Computed values

Calculations on β-Y2Si2O7 in C2/m (-1.6% biaxial strain in the (100) plane) with PBE yield a longest Y bond length in the first coordination shell of 2.320 angstrom and a strain component in the direction normal to (100) of 1.325 %.

Calculations on Y3TaO7 in Cmcm with PBE yield a longest Y bond length in the first coordination shell of 2.627 angstrom.

Calculations on Y6NiI10 in P-1 (+0.75% uniaxial strain along [001]) with PBEsol yield a longest Y bond length in the first coordination shell of 2.640 angstrom and a strain averaged over the two transverse directions of -0.112 %.

With r²SCAN, we obtain for YNbCoAu in Amm2 (ε_[001] = -0.75%, uniaxial) a longest Y bond length in the first coordination shell of 2.831 angstrom and a strain averaged over the two transverse directions of 0.262 %.

With PBE, we obtain for perovskite YCrO3 (biaxially strained by -1.5% in the (001) plane) (remark: not the ground state) a longest Y bond length in the first coordination shell of 2.646 angstrom and a strain component in the direction normal to (001) of 1.392 %.

Calculations on YInN2 in C2/m (ε_[100] = -1%, uniaxial) with PBEsol yield a longest Y bond length in the first coordination shell of 2.468 angstrom and a strain averaged over the two transverse directions of 0.244 %.

Calculations on YSc4InN6 in C2/m (biaxially strained by +1.6% in the (001) plane) with r²SCAN yield a longest Y bond length in the first coordination shell of 2.398 angstrom and a strain component in the direction normal to (001) of -0.737 %.

With PBEsol, we obtain for YInSc5N7 in Cm (biaxially strained by +2% in the (001) plane) a longest Y bond length in the first coordination shell of 2.376 angstrom and a strain component in the direction normal to (001) of -1.136 %.

With PBEsol, we obtain for YBa2Cu3O7 in Pmmm (biaxially strained by -4.5% in the (010) plane) a longest Y bond length in the first coordination shell of 2.392 angstrom and a strain component in the direction normal to (010) of 4.068 %.

With PBEsol, we obtain for YAP (YAlO3) (ε_[001] = -2%, uniaxial) a longest Y bond length in the first coordination shell of 2.571 angstrom and a strain averaged over the two transverse directions of 0.620 %.

With r²SCAN, we obtain for Y2AlBN4 in Cm (under 2.5 GPa pressure) a longest Y bond length in the first coordination shell of 2.811 angstrom and a relative volume change of -2.523 %.

Calculations on YScInN3 in Imm2 (biaxially strained by -2.4% in the (001) plane) with PBEsol yield a longest Y bond length in the first coordination shell of 2.361 angstrom and a strain component in the direction normal to (001) of 1.606 %.

Calculations on KYAg8 in C2/m (-4.5% biaxial strain in the (001) plane) with PBE yield a longest Y bond length in the first coordination shell of 3.987 angstrom and a strain component in the direction normal to (001) of 9.585 %.

With PBE, we obtain for YSc2N3 in Immm (under 4 GPa pressure) a longest Y bond length in the first coordination shell of 2.372 angstrom and a relative volume change of -2.095 %.